Computed values

Crystal; Symmetry; Case; Functional; Remark; Result
Cs4NaLiB2P4; Cm; -; SevenNet-l3i5 (machine-learned potential); -; bulk modulus B 10 GPa
InO; P41212; -; DSH; -; calculated electronic band gap 4.36 eV
LaSeBr; Pnma; -; DFT (PBEsol); -; cell volume per atom 26.4 A^3/atom
InSeS; C2/m; -; rVV10; -; enthalpy of formation -0.49 eV atom⁻¹
Rb2LiAuH6; I4/mmm; -1% uniaxial strain along [100]; GLLB-SC; doubtful; electron effective mass 1.27 m₀
Ni5PbSi; P4/mmm; -; DFT (PBEsol); -; density of states within about 0.2 eV of the Fermi energy 0.249 states/eV per atom
Hf3TiC2S2; P-3m1; P-3m1 order with 5% unlike pairs; r2SCAN meta-GGA; -; enthalpy of formation -1.52 eV atom⁻¹
Ca3ZnO; Pm-3m; -; DFT-LDA; -; density of states within about 0.2 eV of the Fermi energy 0.743 states/eV per atom
MnFePtNi5; Amm2; on the lattice of MnFeCoNi5; v2-sregTM; -; "density of states within about 0.2 eV of the Fermi energy 0.598 states/eV per atom; spin polarization ratio near the Fermi energy -36.01 %; maximum atom-resolved spin moment 3.367 μB"
TiCo; Pm-3m; -1% biaxial strain in the (110) plane; MACE-MPA-0 (machine-learned potential); -; "strain energy E_s 1.773 meV atom⁻¹; direction-averaged in-plane stress σ_ip (positive for tension) -2.179 GPa"
tin ditelluride; I4/mcm; -; r2SCAN meta-GGA; -; enthalpy of formation -0.08 eV atom⁻¹
Ba2GeTe3; P-3m1; -; HSE06 hybrid DFT; -; "stiffness matrix element C33 53.20 GPa; stiffness matrix element C44 30.74 GPa; Hill-averaged Poisson ratio 0.262; aggregate compressional wave velocity V_P 3.431 km s⁻¹; polycrystalline transverse sound velocity 1.949 km s⁻¹; θ_D from the mean sound velocity 192.6 K"
CoNi7Si2Ge2; Pm; at 5 GPa; r2SCAN meta-GGA; -; density of states within about 0.4 eV of the Fermi energy 0.431 states/eV per atom
In2CoSn; F-43m; -; BEEF-vdW; -; enthalpy of formation 0.47 eV atom⁻¹
Fe2PtMnNi4; P4/mmm; -; mBEEF; -; "density of states within about 0.2 eV of the Fermi energy 0.717 states/eV per atom; spin polarization ratio near the Fermi energy -55.51 %; maximum atom-resolved spin moment 3.493 μB"
Cu2ZnGeTe4; I-4; at 4.5 GPa; r2SCAN meta-GGA; -; cell volume per atom 25.3 A^3/atom
RhCoAl2; Pm-3m; -; TASK; -; "density of states within about 0.4 eV of the Fermi energy 0.257 states/eV per atom; spin polarization ratio near the Fermi energy 39.41 %; maximum atom-resolved spin moment 0.602 μB"
C20H17ClN2O4; P1; at 2 GPa; HSE06+D3; -; calculated smallest direct gap 4.165 eV
Mn2PtIn; F-43m; on the lattice of Mn2CoIn; PBEsol+DMFT; -; "long-time d-shell moment in the paramagnet (maximum over sites) 3.280 μB; largest instantaneous d-shell magnetic moment 3.489 μB"
Al2LaSi2; P4/mmm; -; r2SCAN meta-GGA; doubtful; density of states within about 0.2 eV of the Fermi energy 0.433 states/eV per atom
Ga2NAs; R3m; +0.8% biaxial strain in the (0001) plane; SevenNet-0 (machine-learned potential); -; "strain energy E_s 0.920 meV atom⁻¹; direction-averaged in-plane stress σ_ip (positive for tension) 1.035 GPa"
Cs2MnBr4; I4/mmm; -; HSE06 hybrid DFT; not the ground state; calculated electronic band gap 3.72 eV
HfWSe4; P2/m; -; LAK; doubtful: it includes the strain energy of another functional's geometry; enthalpy of formation -0.74 eV atom⁻¹
C4H6S; C2/c; -; vdW-DF-cx; doubtful: it includes the strain energy of another functional's geometry; enthalpy of formation 0.08 eV atom⁻¹
Rh2TiGe; Fm-3m; -; vdW-DF3-opt2; -; "density of states within about 0.2 eV of the Fermi energy 1.350 states/eV per atom; average v_F 1.704 10⁵ m/s"
VPtSe4; C2/m; -; r²SCAN+rVV10; -; ⟨d_NN⟩ (V site, 6-fold coordination) 2.522 Å
ordered Sn1.5Si1.5C4; R3m; at 4.5 GPa; r2SCAN meta-GGA; -; "cell length a 3.227 Å; unit cell dimension c 55.52 Å; density ρ 5.336 g cm⁻³; average nearest-neighbor distance 1.885 Å; shortest bond length from C to its first coordination sphere 1.577 Å; longest C–neighbour distance in the first coordination sphere 2.186 Å"
In2GaAlP4; R3m; -; r2SCAN meta-GGA; -; reciprocal of the direction-averaged inverse hole effective mass 0.254 m₀
Ta3V3N10; Amm2; +1% biaxial strain in the (001) plane; r2SCAN meta-GGA; -; cell volume per atom 11.9 A^3/atom
Sc2ZrCo3; P4/mmm; -; r2SCAN meta-GGA; doubtful; cell volume per atom 15.9 A^3/atom
MgZnGeO4; Cm; on the lattice of MgZnHfO4; r2SCAN meta-GGA; doubtful: a control may not isolate what it is meant to, or may not be quite as described; calculated electronic band gap 1.75 eV
C8H9NSe; P-1; at 0.5 GPa; HSE06+D3(BJ); -; calculated smallest direct gap 3.009 eV